antimony sulfobromide in No. 156 by SG4 (remark: doubtful: it includes the strain energy of another functional's geometry) => ΔEf -0.4 eV per atom
BIn3N3P in No. 156, (11-20)-plane biaxial strain: -2% by HISS => calculated electronic band gap 0.9 eV
La4Te3SeS2 in Pm by rVV10 => volume 35 Å^3/atom
intermetallic Fe3Al2Sn in No. 164 by SCAN => calculated electronic band gap 0.0 eV
magnesium zinc telluride (MgZn2Te3) in No. 20 by HSE06 => calculated electronic band gap 2.5 eV
K2Ag2TiSe4 in C222 by GGA-PBEsol => volume 27 Å^3/atom
intermetallic Eu2Ag2Al in No. 71 by GGA-PBEsol => spin polarization near the Fermi level 56.12 %, Voigt–Reuss–Hill shear modulus 22.19 GPa, VRH Young's modulus 58.56 GPa, maximum local spin moment 6.817 μB, Poisson's ratio νH in the Hill approximation 0.320, longitudinal sound speed in the polycrystalline material 3.331 km/s
Pd7In in I4/mmm, +1% uniaxial strain along [100] by GGA-PBEsol => electronic density of states near the Fermi level (within about 0.2 eV) 1.268 states/eV per atom, total energy per atom referenced to zero strain 0.364 meV per atom, uniaxial stress (tension positive) 0.732 GPa